Task: estimate the rev-vdW-DF2 result for Mo(CH2CHCH2)Cp(CO)2 adsorbed on Mo(110) precovered with 9.1 O per nm² (simulation cell of 1.75 nm² in the surface plane).
Answer: d_min(Mo_ads-Mo_surf) 2.69 angstrom, shortest C-Mo distance (adsorbate C, surface Mo) 2.11 angstrom, shortest O-Mo distance (adsorbate O, surface Mo) 2.15 angstrom, largest Mo-C bond length inside the adsorbate 2.46 angstrom, d_max(C-C) within the adsorbate 1.52 angstrom and largest C-O bond length inside the adsorbate 1.35 angstrom